First-principles data

V6MoRu (P4/mmm) by PBEsol => E_form -0.19 eV atom⁻¹
Al₇CaSr₂ (#115) by LDA (remark: doubtful) => mean density of states in a window of roughly ±0.2 eV centred on EF 0.374 states/eV per atom
C₁₈H₁₂N₄ (#2), under biaxial strain of +3% in the (001) plane, other dimensions fixed by rVV10 => E(ε) − E(0) 1.566 meV/atom, average of the two in-plane principal stresses (tension taken as positive) 0.685 GPa
Hg₂Cd₅Te₇ (#160), (0001) plane strained biaxially by -1.5% by PBEsol => E(ε) − E(0) 3.884 meV/atom, average of the two in-plane principal stresses (tension taken as positive) -1.138 GPa